1. MgHf2N3I (P4/mmm, tetragonal): PET-OMat-S (machine-learned potential) mean atomic volume 15.1 Å3/atom
2. BaIr2P2 (I4/mmm, tetragonal): PBEsol near-Fermi-level density of states (DOS, window half-width ≈ 0.4 eV) 0.460 states/eV per atom
3. aluminium nitride, slab cut parallel to the (001) plane, t ≈ 8 Å, outermost Al atoms replaced with In: r2SCAN average nearest-neighbor distance 2.020 Å, thickness excluding van der Waals radii 6.876 Å, shortest interatomic distance between a substituted site and the remainder of the film 2.024 Å
4. chromium disilicide (I4/mmm, tetragonal): PBE (remark: doubtful) near-Fermi-level density of states (DOS, window half-width ≈ 0.2 eV) 0.099 states/eV per atom